Ti10GeSb6 in #162; DFT (r2SCAN) (remark: metallic, and in good metals electrons carry most of the heat); ratio of bulk modulus to shear modulus 1.87; speed of longitudinal sound waves 5.55 km s⁻¹; transverse sound velocity 3.10 km s⁻¹; average acoustic velocity 3.45 km s⁻¹; Debye temperature (ΘD) 389 K; theoretical minimum κL 0.94 W m-1 K-1
Sr2Mg2Bi3 in #12; r2SCAN+rVV10; ratio of bulk modulus to shear modulus 1.57; speed of longitudinal sound waves 3.28 km s⁻¹; transverse sound velocity 1.93 km s⁻¹; average acoustic velocity 2.13 km s⁻¹; Debye temperature (ΘD) 199 K; theoretical minimum κL 0.39 W m-1 K-1
C11H12N4O3S in P-1; r2SCAN+rVV10; ratio of bulk modulus to shear modulus 3.17; speed of longitudinal sound waves 3.93 km s⁻¹; transverse sound velocity 1.85 km s⁻¹; average acoustic velocity 2.09 km s⁻¹; Debye temperature (ΘD) 294 K; theoretical minimum κL 0.95 W m-1 K-1
K2RuO3(OH)2 in P212121; DFT (r2SCAN); ratio of bulk modulus to shear modulus 2.23; speed of longitudinal sound waves 3.98 km s⁻¹; transverse sound velocity 2.11 km s⁻¹; average acoustic velocity 2.36 km s⁻¹; Debye temperature (ΘD) 291 K; theoretical minimum κL 0.79 W m-1 K-1
C13H8Cl2O in #15; r2SCAN+rVV10; ratio of bulk modulus to shear modulus 2.00; speed of longitudinal sound waves 3.67 km s⁻¹; transverse sound velocity 2.01 km s⁻¹; average acoustic velocity 2.24 km s⁻¹; Debye temperature (ΘD) 302 K; theoretical minimum κL 0.87 W m-1 K-1
LaPd2Zn in #166; DFT (r2SCAN) (remark: metallic, and in good metals electrons carry most of the heat); ratio of bulk modulus to shear modulus 3.04; speed of longitudinal sound waves 3.87 km s⁻¹; transverse sound velocity 1.85 km s⁻¹; average acoustic velocity 2.08 km s⁻¹; Debye temperature (ΘD) 227 K; theoretical minimum κL 0.56 W m-1 K-1
Ba3ScBi3 in #14; r2SCAN+rVV10; ratio of bulk modulus to shear modulus 2.05; speed of longitudinal sound waves 2.79 km s⁻¹; transverse sound velocity 1.51 km s⁻¹; average acoustic velocity 1.69 km s⁻¹; Debye temperature (ΘD) 144 K; theoretical minimum κL 0.27 W m-1 K-1
BiCrIrO6 in #102; r2SCAN+U; ratio of bulk modulus to shear modulus 2.21; speed of longitudinal sound waves 5.84 km s⁻¹; transverse sound velocity 3.10 km s⁻¹; average acoustic velocity 3.47 km s⁻¹; Debye temperature (ΘD) 456 K; theoretical minimum κL 1.3 W m-1 K-1
Ba2Pt4AgGa3 in #115; DFT (r2SCAN) (remark: metallic, and in good metals electrons carry most of the heat); ratio of bulk modulus to shear modulus 5.76; speed of longitudinal sound waves 3.30 km s⁻¹; transverse sound velocity 1.24 km s⁻¹; average acoustic velocity 1.41 km s⁻¹; Debye temperature (ΘD) 151 K; theoretical minimum κL 0.42 W m-1 K-1
Zr3V2Ga3 in #193; DFT (r2SCAN) (remark: metallic, and in good metals electrons carry most of the heat); ratio of bulk modulus to shear modulus 1.62; speed of longitudinal sound waves 5.54 km s⁻¹; transverse sound velocity 3.22 km s⁻¹; average acoustic velocity 3.58 km s⁻¹; Debye temperature (ΘD) 407 K; theoretical minimum κL 0.98 W m-1 K-1
ScVC2 in #194; DFT (r2SCAN) (remark: metallic, and in good metals electrons carry most of the heat); ratio of bulk modulus to shear modulus 1.42; speed of longitudinal sound waves 9.41 km s⁻¹; transverse sound velocity 5.68 km s⁻¹; average acoustic velocity 6.28 km s⁻¹; Debye temperature (ΘD) 851 K; theoretical minimum κL 2.4 W m-1 K-1
Bi2Sb2Te3 in #166; r2SCAN+rVV10 (remark: metallic, and in good metals electrons carry most of the heat); ratio of bulk modulus to shear modulus 1.71; speed of longitudinal sound waves 2.91 km s⁻¹; transverse sound velocity 1.67 km s⁻¹; average acoustic velocity 1.85 km s⁻¹; Debye temperature (ΘD) 171 K; theoretical minimum κL 0.34 W m-1 K-1
NiPtBi in P-3m1; r2SCAN+rVV10 (remark: metallic, and in good metals electrons carry most of the heat); ratio of bulk modulus to shear modulus 2.41; speed of longitudinal sound waves 2.83 km s⁻¹; transverse sound velocity 1.46 km s⁻¹; average acoustic velocity 1.64 km s⁻¹; Debye temperature (ΘD) 181 K; theoretical minimum κL 0.44 W m-1 K-1
RbH3P2O6 in #2; DFT (r2SCAN); ratio of bulk modulus to shear modulus 2.20; speed of longitudinal sound waves 3.63 km s⁻¹; transverse sound velocity 1.93 km s⁻¹; average acoustic velocity 2.16 km s⁻¹; Debye temperature (ΘD) 271 K; theoretical minimum κL 0.74 W m-1 K-1
Sc6TiS8 in Fm-3m; DFT (r2SCAN) (remark: metallic, and in good metals electrons carry most of the heat); ratio of bulk modulus to shear modulus 1.62; speed of longitudinal sound waves 7.12 km s⁻¹; transverse sound velocity 4.14 km s⁻¹; average acoustic velocity 4.60 km s⁻¹; Debye temperature (ΘD) 518 K; theoretical minimum κL 1.2 W m-1 K-1
Nb12AlSn3 in #47; DFT (r2SCAN) (remark: metallic, and in good metals electrons carry most of the heat); ratio of bulk modulus to shear modulus 4.35; speed of longitudinal sound waves 5.11 km s⁻¹; transverse sound velocity 2.15 km s⁻¹; average acoustic velocity 2.43 km s⁻¹; Debye temperature (ΘD) 274 K; theoretical minimum κL 0.75 W m-1 K-1